DFT results

Crystal & Theory & Remark & Base-10 logarithm of the binding constant K at 25 °C \\
\hline
[Bi(NH₃)₄(H₂O)₄]³⁺(aq) + NH₃(aq) ⇌ [Bi(NH₃)₅(H₂O)₂]³⁺(aq) + 2 H₂O & r²SCAN-D4/SMD//B3LYP-D4 with no outer waters & the same calculation in ωB97M-V/SMD missed its lab check; the method's mean absolute error on like measurements is 8.8 log units & 2.3 \\